Calculated properties

compound	symmetry	theory	result
BiGa3(BO3)4	R32, no. 155	r2SCAN	B/G 2.68; compressional wave velocity 7.19 km/s; sound velocity v_T (shear mode) 3.59 km/s; mean sound velocity v_m 4.03 km/s; Debye temp. 561 K; κ_ph,min 1.8 W/m·K
Ta5Au	Cmmm, no. 65	r2SCAN	nearest-neighbour Ta–Ta distance 2.82 angstrom; closest Ta–Au contact distance 2.83 angstrom
Cs2RbMnF6	I4/m, no. 87	r²SCAN+U	mean atomic volume 19.6 Å³ per atom
GeSi2As3	C2/m	r²SCAN+rVV10	elastic stiffness C46 16.5 GPa